Relaxed structures from a DFT study of B on Ge's site next to Bi on Ge's site in Ge (Fd-3m)

They can include metastable forms and reference structures, such as a clean host or a free molecule. Learned potentials proposed many of the starting structures, and made any amorphous part.

A periodic cell (BBiGe254), relaxed in HSE06:
256
Lattice="-11.372 11.372 11.372 11.372 -11.372 11.372 11.372 11.372 -11.372" pbc="T T T"
Ge 8.527 8.545 -8.507
Ge 8.521 14.214 -8.52
Ge 7.106 7.109 -7.098
Ge 9.951 9.96 -7.093
Ge 7.095 12.796 -7.091
Ge 8.531 5.683 -5.685
Ge 5.683 8.531 -5.68
Ge 11.373 8.505 -5.707
Ge 8.525 11.377 -5.675
Ge 5.665 14.214 -5.661
Ge 7.108 4.265 -4.265
Ge 4.26 7.113 -4.258
Ge 9.949 7.106 -4.265
Ge 15.632 7.101 -4.27
Ge 12.791 9.934 -4.277
Ge 7.101 9.955 -4.258
Ge 4.228 12.8 -4.225
Ge 8.532 2.844 -2.845
Ge 14.214 2.844 -2.844
Ge 5.684 5.688 -2.843
Ge 11.371 5.683 -2.845
Ge 2.839 8.537 -2.836
Ge 8.527 8.53 -2.843
Ge 14.209 8.519 -2.846
Ge 5.677 11.375 -2.836
Ge 11.372 11.363 -2.85
Ge 2.79 14.198 -2.768
Ge 5.686 17.055 -2.84
Ge 1.426 1.423 -1.423
Ge 7.112 1.424 -1.422
Ge 12.791 1.423 -1.422
Ge 18.479 1.423 -1.421
Ge 4.265 4.265 -1.421
Ge 9.947 4.267 -1.422
Ge 15.637 4.265 -1.422
Ge 1.419 7.111 -1.418
Ge 7.099 7.115 -1.42
Ge 12.79 7.102 -1.422
Ge 9.949 9.95 -1.421
Ge 4.242 9.972 -1.413
Ge 7.103 12.796 -1.418
Ge 4.26 15.637 -1.422
Ge 1.464 18.499 -1.404
Ge 1.292 12.922 -1.23
Ge 2.843 -0.001 0
Ge 14.212 0.003 0.001
Ge 19.9 0.003 0.004
Ge 5.686 2.842 -0.001
Ge 11.37 2.845 0
Ge 17.058 2.844 0.001
Ge 2.842 5.687 -0.001
Ge 8.524 5.69 -0.001
Ge 14.223 5.693 0.001
Ge 0.003 8.538 0.004
Ge 5.673 8.541 0
Ge 11.372 8.529 -0.001
Ge 2.813 11.401 0.003
Ge 8.528 11.373 -0.001
Ge 5.677 14.211 0.004
Ge 2.79 16.983 0.017
Ge -0.001 19.9 -0.001
B 0.127 14.087 0.128
Ge -1.232 12.922 1.293
Ge 1.293 15.445 1.293
Ge 1.422 -1.424 1.423
Ge 12.793 -1.422 1.423
Ge 18.479 -1.419 1.428
Ge -1.424 1.423 1.427
Ge 4.264 1.42 1.422
Ge 9.948 1.416 1.42
Ge 15.636 1.422 1.423
Ge 1.419 4.265 1.42
Ge 7.107 4.264 1.421
Ge 12.798 4.266 1.42
Ge -1.419 7.112 1.419
Ge 4.264 7.108 1.422
Ge 9.951 7.107 1.421
Ge 1.429 9.953 1.43
Ge 7.107 9.95 1.422
Ge 4.261 12.785 1.43
Ge 7.103 15.633 1.42
Ge 4.227 18.44 1.415
Ge -1.405 18.499 1.465
Ge 14.212 -2.84 2.85
Ge -0.001 -0.001 2.844
Ge 5.682 -0.007 2.841
Ge 11.371 -0.001 2.844
Ge 17.054 0.002 2.85
Ge 2.84 2.842 2.841
Ge 8.528 2.839 2.84
Ge 14.215 2.843 2.844
Ge -0.001 5.687 2.842
Ge 5.686 5.685 2.841
Ge 11.375 5.687 2.84
Ge -2.837 8.537 2.84
Ge 2.845 8.525 2.845
Ge 8.53 8.529 2.841
Ge 0.002 11.401 2.814
Ge 5.689 11.37 2.845
Ge -2.769 14.198 2.791
Ge 2.813 14.212 2.814
Ge 0.017 16.983 2.791
Ge 5.677 17.051 2.84
Ge 2.838 19.888 2.839
Ge -1.414 9.972 4.243
Ge -4.226 12.8 4.228
Ge 4.242 15.628 4.243
Ge 1.414 18.44 4.228
Ge 12.791 -4.252 4.281
Ge 4.26 -1.43 4.261
Ge 9.951 -1.435 4.255
Ge 15.632 -1.418 4.273
Ge 1.421 1.42 4.265
Ge 7.107 1.416 4.262
Ge 12.794 1.42 4.267
Ge -1.422 4.265 4.265
Ge 4.26 4.265 4.261
Ge 9.954 4.26 4.259
Ge 15.65 4.264 4.255
Ge -4.259 7.113 4.26
Ge 1.421 7.108 4.265
Ge 7.106 7.108 4.263
Ge 12.799 7.107 4.262
Ge 4.265 9.949 4.266
Ge 9.95 9.954 4.261
Ge 1.429 12.785 4.262
Ge 7.107 12.794 4.265
Ge -1.422 15.637 4.26
Ge 8.527 -5.686 5.685
Ge 14.209 -5.683 5.697
Ge 5.683 -2.849 5.684
Ge 11.373 -2.822 5.71
Ge 2.84 -0.007 5.683
Ge 8.527 -0.021 5.671
Ge 14.21 0.004 5.699
Ge -0.002 2.842 5.686
Ge 5.679 2.836 5.679
Ge 11.371 2.844 5.687
Ge -2.844 5.688 5.685
Ge 2.84 5.685 5.687
Ge 8.532 5.682 5.676
Ge 14.236 5.687 5.671
Ge -5.681 8.531 5.684
Ge -0.001 8.541 5.674
Ge 5.686 8.528 5.687
Ge 11.378 8.536 5.679
Ge -2.837 11.375 5.678
Ge 2.845 11.37 5.69
Ge 8.53 11.374 5.687
Ge -5.662 14.214 5.665
Ge 0.003 14.211 5.678
Ge 5.673 14.215 5.674
Ge 2.839 17.051 5.678
Ge 12.79 -7.107 7.113
Ge 9.949 -4.264 7.109
Ge 7.106 -1.43 7.106
Ge 12.786 -1.385 7.147
Ge -1.422 1.424 7.113
Ge 4.261 1.415 7.108
Ge 9.967 1.379 7.088
Ge 12.836 4.247 7.088
Ge -4.266 4.265 7.109
Ge 1.42 4.264 7.108
Ge 7.094 4.276 7.095
Ge -7.099 7.109 7.106
Ge -1.421 7.115 7.1
Ge 4.262 7.108 7.107
Ge 9.939 7.12 7.095
Ge -4.259 9.955 7.102
Ge 1.421 9.95 7.108
Ge 7.106 9.952 7.107
Ge -7.092 12.796 7.095
Ge -1.419 12.796 7.104
Ge 4.264 12.794 7.107
Ge 1.419 15.633 7.104
Ge 7.099 15.635 7.1
Ge 5.684 -5.686 8.528
Ge 11.371 -5.684 8.532
Ge 8.531 -2.844 8.532
Ge 5.67 -0.021 8.528
Ge 8.45 2.737 8.451
Ge -2.845 2.844 8.533
Ge 2.84 2.839 8.528
Ge -0.002 5.69 8.525
Ge 5.676 5.682 8.533
Ge 11.478 5.765 8.45
Ge -8.508 8.545 8.528
Ge -2.844 8.53 8.528
Ge 2.84 8.529 8.531
Ge 8.532 8.539 8.533
Ge -5.676 11.377 8.526
Ge -0.001 11.373 8.529
Ge 5.686 11.374 8.53
Ge -8.521 14.214 8.522
Ge 8.524 14.216 8.525
Ge 11.389 0.052 8.604
Ge 9.947 -7.107 9.948
Ge 7.108 -4.264 9.95
Ge 1.419 1.416 9.949
Ge -1.422 4.267 9.948
Ge -4.266 7.106 9.95
Ge 7.094 7.12 9.939
Ge -1.422 9.95 9.95
Ge 4.255 -1.435 9.952
Ge 9.95 -1.417 9.95
Ge 7.087 1.379 9.968
Ge 4.258 4.26 9.955
Ge 1.42 7.107 9.951
Ge -7.094 9.96 9.952
Ge 4.26 9.954 9.95
Ge 9.954 9.957 9.955
Bi 10.105 4.11 10.106
Ge 11.37 -8.529 11.37
Ge 8.532 -5.684 11.371
Ge 5.71 -2.822 11.373
Ge 2.843 -0.001 11.372
Ge 8.603 0.052 11.39
Ge -0.001 2.845 11.37
Ge 5.687 2.844 11.371
Ge -2.845 5.683 11.371
Ge 2.839 5.687 11.376
Ge -5.707 8.505 11.374
Ge -0.002 8.529 11.373
Ge 5.679 8.536 11.379
Ge -2.851 11.363 11.373
Ge 8.449 5.765 11.479
Ge 7.112 -7.107 12.791
Ge 4.28 -4.252 12.791
Ge 1.422 -1.422 12.794
Ge 7.146 -1.385 12.787
Ge -1.423 1.423 12.792
Ge 4.267 1.42 12.795
Ge 7.087 4.247 12.837
Ge 1.419 4.266 12.799
Ge -1.422 7.102 12.791
Ge 4.261 7.107 12.8
Ge -4.277 9.934 12.791
Ge 5.696 -5.683 14.21
Ge 2.849 -2.84 14.213
Ge 0.001 0.003 14.213
Ge 5.698 0.004 14.211
Ge -2.844 2.844 14.214
Ge 2.843 2.843 14.216
Ge 0 5.693 14.224
Ge 5.67 5.687 14.236
Ge -2.847 8.519 14.21
Ge 4.273 -1.418 15.633
Ge 1.422 1.422 15.637
Ge -1.423 4.265 15.637
Ge -4.271 7.101 15.632
Ge 4.255 4.264 15.65
Ge 2.849 0.002 17.055
Ge 0 2.844 17.058
Ge 1.427 -1.419 18.48
Ge -1.421 1.423 18.48
Ge 0.003 0.003 19.9

A periodic cell (BBiGe254), relaxed in r2SCAN:
256
Lattice="-11.352 11.352 11.352 11.352 -11.352 11.352 11.352 11.352 -11.352" pbc="T T T"
Ge 12.772 9.93 -9.931
Ge 8.512 8.531 -8.491
Ge 8.507 14.189 -8.505
Ge 7.093 7.096 -7.085
Ge 9.933 9.943 -7.08
Ge 7.082 12.773 -7.078
Ge 8.516 5.673 -5.675
Ge 5.673 8.516 -5.669
Ge 11.353 8.49 -5.696
Ge 8.51 11.358 -5.665
Ge 5.655 14.189 -5.652
Ge 7.096 4.258 -4.257
Ge 4.252 7.1 -4.25
Ge 9.932 7.094 -4.257
Ge 15.604 7.088 -4.262
Ge 7.089 9.937 -4.25
Ge 12.768 9.917 -4.269
Ge 4.221 12.777 -4.218
Ge 8.517 2.839 -2.839
Ge 14.189 2.839 -2.838
Ge 5.675 5.677 -2.838
Ge 11.351 5.672 -2.839
Ge 2.834 8.522 -2.831
Ge 8.512 8.515 -2.838
Ge 14.184 8.503 -2.841
Ge 11.352 11.343 -2.844
Ge 5.668 11.355 -2.831
Ge 2.787 14.173 -2.764
Ge 5.676 17.025 -2.835
Ge 1.424 1.42 -1.42
Ge 7.1 1.422 -1.419
Ge 12.768 1.421 -1.419
Ge 18.447 1.42 -1.418
Ge 4.257 4.257 -1.419
Ge 9.93 4.259 -1.419
Ge 15.609 4.257 -1.419
Ge 1.417 7.099 -1.415
Ge 7.087 7.102 -1.418
Ge 12.768 7.089 -1.419
Ge 9.932 9.932 -1.419
Ge 4.237 9.953 -1.411
Ge 7.091 12.773 -1.415
Ge 4.253 15.609 -1.419
Ge 1.462 18.468 -1.402
Ge 1.296 12.894 -1.229
Ge 2.839 -0.001 0
Ge 14.186 0.003 0.002
Ge 19.865 0.003 0.004
Ge 5.676 2.837 -0.001
Ge 11.35 2.84 0.001
Ge 17.028 2.839 0.001
Ge 2.837 5.676 0
Ge 8.51 5.68 -0.001
Ge 14.198 5.683 0.001
Ge 0.004 8.522 0.004
Ge 5.664 8.525 0
Ge 11.353 8.513 -0.001
Ge 2.812 11.377 0.004
Ge 8.513 11.352 0
Ge 5.668 14.186 0.004
Ge 2.787 16.954 0.017
Ge -0.001 19.865 0
B 0.137 14.052 0.138
Ge -1.23 12.894 1.296
Ge 1.296 15.419 1.296
Ge 12.77 -1.419 1.42
Ge 18.447 -1.416 1.426
Ge -1.421 1.42 1.425
Ge 4.257 1.418 1.419
Ge 9.931 1.413 1.418
Ge 15.609 1.419 1.42
Ge 1.416 4.258 1.417
Ge 7.095 4.256 1.418
Ge 12.776 4.259 1.418
Ge -1.416 7.099 1.417
Ge 4.257 7.095 1.419
Ge 9.933 7.094 1.418
Ge 1.427 9.935 1.428
Ge 7.095 9.932 1.419
Ge 4.255 12.762 1.428
Ge 7.091 15.605 1.417
Ge 4.221 18.408 1.413
Ge -1.403 18.468 1.463
Ge 14.187 -2.835 2.845
Ge -0.001 -0.001 2.84
Ge 5.672 -0.007 2.836
Ge 11.351 -0.001 2.839
Ge 17.024 0.002 2.845
Ge 2.834 2.836 2.835
Ge 8.513 2.834 2.835
Ge 14.191 2.838 2.839
Ge -0.001 5.676 2.838
Ge 5.676 5.674 2.836
Ge 11.356 5.677 2.836
Ge -2.832 8.522 2.835
Ge 2.84 8.509 2.841
Ge 8.515 8.513 2.836
Ge 5.68 11.349 2.841
Ge 0.004 11.378 2.813
Ge -2.765 14.173 2.787
Ge 2.812 14.186 2.813
Ge 0.016 16.954 2.787
Ge 5.668 17.021 2.835
Ge 2.834 19.853 2.835
Ge 9.933 -1.434 4.247
Ge 15.623 4.256 4.247
Ge -1.412 9.953 4.238
Ge -4.219 12.777 4.222
Ge 4.237 15.601 4.238
Ge 1.412 18.408 4.222
Ge 12.768 -4.245 4.273
Ge 4.253 -1.428 4.254
Ge 15.605 -1.416 4.266
Ge 1.418 1.418 4.258
Ge 7.095 1.413 4.254
Ge 12.772 1.418 4.26
Ge -1.419 4.257 4.258
Ge 4.251 4.257 4.252
Ge 9.937 4.252 4.251
Ge -4.251 7.1 4.253
Ge 1.418 7.095 4.258
Ge 7.094 7.096 4.255
Ge 12.777 7.094 4.254
Ge 4.258 9.931 4.259
Ge 9.932 9.938 4.252
Ge 1.427 12.762 4.256
Ge 7.095 12.771 4.258
Ge -1.42 15.609 4.254
Ge 8.512 -5.676 5.675
Ge 14.184 -5.673 5.687
Ge 5.673 -2.844 5.674
Ge 11.353 -2.818 5.7
Ge 2.835 -0.007 5.673
Ge 8.512 -0.023 5.66
Ge 14.186 0.004 5.689
Ge -0.001 2.837 5.677
Ge 5.667 2.831 5.668
Ge 11.351 2.838 5.677
Ge -2.838 5.677 5.675
Ge 2.835 5.674 5.677
Ge 8.517 5.672 5.666
Ge 14.212 5.677 5.66
Ge -5.67 8.516 5.674
Ge -0.001 8.525 5.665
Ge 5.676 8.513 5.677
Ge 11.358 8.522 5.668
Ge 2.84 11.349 5.681
Ge -2.832 11.355 5.669
Ge 8.515 11.354 5.677
Ge -5.653 14.189 5.656
Ge 0.004 14.186 5.668
Ge 5.664 14.19 5.665
Ge 2.834 17.021 5.669
Ge 12.768 -7.095 7.101
Ge 9.932 -4.257 7.097
Ge 7.093 -1.428 7.094
Ge 12.764 -1.383 7.134
Ge -1.42 1.422 7.101
Ge 4.254 1.413 7.096
Ge 9.949 1.375 7.075
Ge 12.814 4.241 7.075
Ge -4.258 4.258 7.097
Ge 1.417 4.256 7.096
Ge 7.079 4.268 7.08
Ge -7.086 7.096 7.094
Ge -1.419 7.102 7.088
Ge 4.255 7.096 7.094
Ge 9.922 7.11 7.08
Ge -4.251 9.937 7.09
Ge 1.418 9.932 7.096
Ge 7.094 9.935 7.094
Ge -7.079 12.773 7.083
Ge -1.416 12.773 7.092
Ge 4.257 12.771 7.096
Ge 1.417 15.605 7.092
Ge 7.087 15.608 7.088
Ge 8.429 2.729 8.43
Ge 11.461 5.76 8.43
Ge 5.675 -5.676 8.513
Ge 11.351 -5.675 8.518
Ge 8.516 -2.839 8.517
Ge 5.659 -0.023 8.513
Ge -2.84 2.839 8.518
Ge 2.835 2.834 8.514
Ge -0.002 5.68 8.51
Ge 5.666 5.672 8.518
Ge -8.492 8.531 8.513
Ge -2.838 8.515 8.513
Ge 2.835 8.513 8.516
Ge 8.517 8.524 8.518
Ge -5.665 11.358 8.511
Ge -0.001 11.352 8.514
Ge 5.676 11.354 8.516
Ge -8.506 14.189 8.507
Ge 8.51 14.191 8.51
Ge 11.368 0.051 8.588
Ge 9.93 -7.095 9.931
Ge 7.096 -4.257 9.932
Ge 4.246 -1.434 9.934
Ge 9.932 -1.416 9.933
Ge 1.417 1.413 9.932
Ge 7.074 1.375 9.95
Ge -1.42 4.259 9.931
Ge 4.25 4.252 9.938
Ge -4.258 7.094 9.932
Ge 1.417 7.094 9.934
Ge 7.079 7.11 9.922
Ge -7.081 9.943 9.934
Ge -1.419 9.932 9.933
Ge 4.251 9.938 9.933
Ge 9.937 9.939 9.938
Bi 10.087 4.102 10.088
Ge 11.35 -8.514 11.35
Ge 8.517 -5.675 11.352
Ge 5.699 -2.818 11.354
Ge 2.839 -0.001 11.352
Ge 8.587 0.051 11.369
Ge 0 2.84 11.35
Ge 5.677 2.838 11.352
Ge -2.84 5.672 11.352
Ge 2.835 5.677 11.356
Ge -5.697 8.49 11.354
Ge -0.001 8.513 11.353
Ge 5.667 8.522 11.359
Ge -2.845 11.343 11.353
Ge 8.429 5.76 11.462
Ge 7.1 -7.095 12.768
Ge 4.273 -4.245 12.769
Ge 1.42 -1.419 12.771
Ge 7.133 -1.383 12.765
Ge -1.42 1.421 12.769
Ge 4.259 1.418 12.773
Ge 7.074 4.241 12.815
Ge 1.417 4.259 12.777
Ge -1.42 7.089 12.768
Ge 4.254 7.095 12.778
Ge -4.27 9.917 12.769
Ge 5.687 -5.673 14.185
Ge 2.844 -2.835 14.188
Ge 0.001 0.003 14.187
Ge 5.688 0.004 14.187
Ge -2.839 2.839 14.19
Ge 2.839 2.838 14.192
Ge 0 5.683 14.199
Ge 5.659 5.677 14.213
Ge -2.842 8.503 14.185
Ge 4.265 -1.416 15.606
Ge 1.42 1.419 15.61
Ge -1.42 4.257 15.61
Ge 4.246 4.256 15.624
Ge -4.263 7.088 15.605
Ge 2.844 0.002 17.025
Ge 0.001 2.839 17.029
Ge 1.425 -1.416 18.448
Ge -1.419 1.42 18.448
Ge 0.004 0.003 19.866
